Calculations on Ba2Ge3Sn in Pmm2 with hybrid DFT (HSE06) (remark: doubtful: it includes the strain energy of another functional's geometry) yield a heat of formation of -0.47 eV per atom.